DFT results

DFT (LDA) gives SnOS in P4/nmm (on the lattice of MoOS) a mean density of states in a window of roughly ±0.2 eV centred on E_F of 0.407 states/eV per atom.
PW91 predicts that hcp magnesium metal in P6_3/mmc (-2% biaxial strain in the (0001) plane) has a mean density of states in a window of roughly ±0.2 eV centred on E_F of 0.414 states/eV per atom, an average Fermi velocity of 9.878 10⁵ m/s and an average in-plane stress (tensile positive) of -1.604 GPa.
BLYP gives rock-salt zirconium mononitride a mean density of states in a window of roughly ±0.2 eV centred on E_F of 0.362 states/eV per atom and an average Fermi velocity of 9.556 10⁵ m/s.
DFT-PBE gives Mo2N in I41/amd a mean density of states in a window of roughly ±0.2 eV centred on E_F of 0.691 states/eV per atom.
LAK gives Hf2SeS in Imm2 a mean density of states in a window of roughly ±0.2 eV centred on E_F of 0.056 states/eV per atom.
DFT-PBEsol gives KBiCrO3 in Imm2 a mean density of states in a window of roughly ±0.2 eV centred on E_F of 0.262 states/eV per atom, a spin polarization P close to the Fermi level of 37.86 % and a highest spin moment of any atom of 2.082 μB.
MS2 gives MoGeSi in P4/mmm (+1.5% biaxial strain in the (001) plane) a mean density of states in a window of roughly ±0.2 eV centred on E_F of 0.096 states/eV per atom.
DFT (LDA) gives Pt in Fm-3m a mean density of states in a window of roughly ±0.2 eV centred on E_F of 1.746 states/eV per atom, an average Fermi velocity of 4.520 10⁵ m/s, an isotropically averaged Drude plasma energy of 9.050 eV and a bulk resistivity × MFP, directional mean of 3.369 10⁻¹⁶ Ω m². As measured, it has a plasma energy of 5.1 eV.